DFT results

wurtzite-structure AlN with 8.33% of its cation sites occupied by Lu, no applied stress, one SQS realization with cell contents Al44Lu4N48 by HSE06 => static dielectric tensor component ε_11 = ε_22 at constant strain (3 ∥ c) 8.14, static dielectric constant parallel to c at constant strain, ε_∥^S 9.94
wurtzite-structure GaN with 25% of its cation sites occupied by Sc, (0001) epitaxial film, -2% biaxial strain, alloy modeled by one Ga36Sc12N48 SQS by PBEsol (remark: not checked against measurements) => static dielectric tensor component ε_11 = ε_22 at constant strain (3 ∥ c) 10.62, static dielectric constant parallel to c at constant strain, ε_∥^S 12.30